Computed values

| Crystal | Space group | Theory | Result |
|---|---|---|---|
| Sc₁₁Pt₄Al₉ | No. 65 | r²SCAN | formation enthalpy -0.83 eV per atom |
| Sc₂Hf₃N₄(312̄) | No. 12 | the study of adsorption in HSE06 (starting from r²SCAN's structures) | O adsorption energy (HSE06) -2.923 eV |